Relaxed structures from a DFT study of a neutral Sb atom on Si's site in clean Si(001)-2×1

They can include metastable forms and reference structures, such as a clean host or a free molecule. Learned potentials proposed many of the starting structures, and made any amorphous part.

A slab (H32SbSi223, net moment 1 μB), relaxed in r2SCAN+rVV10 with the first 64 atoms held:
256
Lattice="15.3748 0 0 0 15.3748 0 0 0 32.5" pbc="T T F"
H 1.133 1.922 6
H 2.711 1.922 6
H 4.977 1.922 6
H 6.554 1.922 6
H 8.82 1.922 6
H 10.398 1.922 6
H 12.664 1.922 6
H 14.242 1.922 6
H 1.133 5.766 6
H 2.711 5.766 6
H 4.977 5.766 6
H 6.554 5.766 6
H 8.82 5.766 6
H 10.398 5.766 6
H 12.664 5.766 6
H 14.242 5.766 6
H 1.133 9.609 6
H 2.711 9.609 6
H 4.977 9.609 6
H 6.554 9.609 6
H 8.82 9.609 6
H 10.398 9.609 6
H 12.664 9.609 6
H 14.242 9.609 6
H 1.133 13.453 6
H 2.711 13.453 6
H 4.977 13.453 6
H 6.554 13.453 6
H 8.82 13.453 6
H 10.398 13.453 6
H 12.664 13.453 6
H 14.242 13.453 6
Si 0 1.922 6.968
Si 3.844 1.922 6.968
Si 7.687 1.922 6.968
Si 11.531 1.922 6.968
Si 0 5.766 6.968
Si 3.844 5.766 6.968
Si 7.687 5.766 6.968
Si 11.531 5.766 6.968
Si 0 9.609 6.968
Si 3.844 9.609 6.968
Si 7.687 9.609 6.968
Si 11.531 9.609 6.968
Si 0 13.453 6.968
Si 3.844 13.453 6.968
Si 7.687 13.453 6.968
Si 11.531 13.453 6.968
Si 0 0 8.327
Si 3.844 0 8.327
Si 7.687 0 8.327
Si 11.531 0 8.327
Si 0 3.844 8.327
Si 3.844 3.844 8.327
Si 7.687 3.844 8.327
Si 11.531 3.844 8.327
Si 0 7.687 8.327
Si 3.844 7.687 8.327
Si 7.687 7.687 8.327
Si 11.531 7.687 8.327
Si 0 11.531 8.327
Si 3.844 11.531 8.327
Si 7.687 11.531 8.327
Si 11.531 11.531 8.327
Si 1.922 0 9.683
Si 5.765 0 9.689
Si 9.61 0 9.682
Si 13.453 0 9.69
Si 1.922 3.841 9.684
Si 5.761 3.827 9.681
Si 9.614 3.827 9.674
Si 13.453 3.842 9.692
Si 1.922 7.687 9.685
Si 5.768 7.687 9.686
Si 9.607 7.687 9.679
Si 13.453 7.687 9.693
Si 1.922 11.533 9.684
Si 5.761 11.548 9.681
Si 9.614 11.548 9.674
Si 13.453 11.533 9.692
Si 1.92 1.92 11.042
Si 9.613 1.916 11.046
Si 1.917 5.764 11.04
Si 5.732 5.752 11.03
Si 9.643 5.752 11.016
Si 1.917 9.61 11.04
Si 5.732 9.623 11.03
Si 9.642 9.623 11.017
Si 1.92 13.455 11.042
Si 9.613 13.459 11.046
Si 5.762 1.916 11.059
Si 13.455 1.92 11.056
Si 13.457 5.765 11.055
Si 13.457 9.61 11.055
Si 5.762 13.459 11.06
Si 13.455 13.454 11.056
Si 7.695 5.607 12.306
Si 7.695 9.768 12.306
Si 0.008 1.92 12.412
Si 3.832 1.918 12.411
Si 7.695 1.9 12.409
Si 11.527 1.918 12.411
Si 0.008 5.763 12.415
Si 3.826 5.755 12.417
Si 11.532 5.755 12.418
Si 0.008 9.611 12.415
Si 3.826 9.62 12.417
Si 11.532 9.62 12.418
Si 0.009 13.455 12.412
Si 3.831 13.457 12.411
Si 7.696 13.474 12.408
Si 11.527 13.457 12.411
Si 0.01 0 13.775
Si 3.825 0 13.777
Si 7.696 0 13.786
Si 11.518 0 13.777
Si 0.017 3.84 13.774
Si 3.826 3.835 13.777
Si 7.703 3.798 13.793
Si 11.53 3.835 13.778
Si 0.01 7.687 13.772
Si 3.781 7.688 13.762
Sb 7.697 7.687 13.789
Si 11.56 7.688 13.765
Si 0.017 11.534 13.774
Si 3.826 11.54 13.777
Si 11.53 11.54 13.778
Si 7.703 11.577 13.793
Si 5.756 0 15.113
Si 13.451 0 15.111
Si 5.759 3.836 15.112
Si 13.463 3.84 15.114
Si 13.47 7.687 15.123
Si 5.759 11.539 15.111
Si 13.463 11.535 15.114
Si 1.916 0 15.165
Si 9.61 0 15.166
Si 1.921 3.84 15.168
Si 9.625 3.836 15.166
Si 1.898 7.687 15.176
Si 5.594 7.688 15.235
Si 1.921 11.534 15.168
Si 9.625 11.539 15.166
Si 9.773 7.687 15.289
Si 1.921 1.919 16.54
Si 5.764 1.918 16.469
Si 9.611 1.918 16.544
Si 13.455 1.919 16.464
Si 5.75 5.729 16.501
Si 1.919 5.76 16.541
Si 13.458 5.76 16.465
Si 1.919 9.615 16.541
Si 5.75 9.646 16.502
Si 13.458 9.615 16.465
Si 1.921 13.455 16.54
Si 5.763 13.457 16.469
Si 9.611 13.457 16.545
Si 13.455 13.456 16.464
Si 9.626 5.729 16.578
Si 9.626 9.646 16.578
Si 3.88 1.921 17.865
Si 7.649 1.921 17.863
Si 11.575 1.921 17.864
Si 15.336 1.921 17.863
Si 3.864 5.754 17.888
Si 7.649 5.768 17.877
Si 11.592 5.753 17.885
Si 15.336 5.763 17.867
Si 3.864 9.622 17.888
Si 7.649 9.608 17.877
Si 11.591 9.621 17.885
Si 15.336 9.612 17.867
Si 3.88 13.453 17.866
Si 7.648 13.454 17.863
Si 11.575 13.454 17.864
Si 15.336 13.455 17.863
Si 3.923 -0.001 19.226
Si 7.654 0 19.226
Si 11.611 0 19.224
Si 15.342 0 19.224
Si 3.871 3.832 19.24
Si 7.61 3.838 19.229
Si 11.573 3.832 19.239
Si 15.297 3.84 19.226
Si 3.921 7.687 19.231
Si 7.653 7.688 19.236
Si 11.613 7.687 19.23
Si 15.341 7.687 19.224
Si 3.871 11.543 19.241
Si 7.609 11.537 19.229
Si 11.572 11.543 19.238
Si 15.297 11.535 19.225
Si 1.949 0 20.467
Si 9.637 -0.001 20.466
Si 1.889 3.839 20.477
Si 9.584 3.843 20.47
Si 1.945 7.686 20.47
Si 9.639 7.687 20.471
Si 1.889 11.536 20.477
Si 9.584 11.532 20.47
Si 5.794 -0.001 20.699
Si 13.483 0.001 20.697
Si 5.738 3.842 20.703
Si 13.432 3.839 20.706
Si 5.791 7.689 20.706
Si 13.485 7.686 20.701
Si 5.738 11.533 20.705
Si 13.431 11.536 20.705
Si 1.921 1.917 21.803
Si 9.61 1.92 21.797
Si 1.921 5.765 21.801
Si 9.611 5.765 21.8
Si 1.919 9.609 21.799
Si 9.611 9.61 21.799
Si 1.918 13.458 21.805
Si 9.61 13.454 21.8
Si 5.768 1.919 22.102
Si 13.457 1.918 22.105
Si 5.766 5.765 22.104
Si 13.455 5.764 22.102
Si 5.766 9.611 22.106
Si 13.454 9.61 22.099
Si 5.768 13.455 22.106
Si 13.456 13.458 22.102
Si 3.733 1.816 23.336
Si 11.42 1.819 23.332
Si 0.113 2.022 23.341
Si 7.802 2.022 23.334
Si 0.112 5.66 23.338
Si 7.8 5.661 23.335
Si 3.731 5.873 23.336
Si 11.421 5.871 23.335
Si 3.729 9.508 23.335
Si 11.421 9.505 23.333
Si 0.11 9.712 23.335
Si 7.803 9.713 23.335
Si 7.802 13.348 23.337
Si 0.109 13.354 23.341
Si 3.732 13.56 23.337
Si 11.422 13.561 23.334
Si 0.99 -0.001 24.079
Si 2.861 3.844 24.069
Si 10.544 3.845 24.065
Si 0.983 7.686 24.072
Si 8.68 7.686 24.066
Si 2.85 11.534 24.066
Si 10.552 11.533 24.067
Si 8.68 15.373 24.069
Si 3.213 0.001 24.791
Si 10.901 0.002 24.784
Si 0.641 3.842 24.785
Si 8.324 3.841 24.782
Si 3.205 7.691 24.785
Si 10.9 7.689 24.784
Si 0.63 11.53 24.784
Si 8.332 11.53 24.784
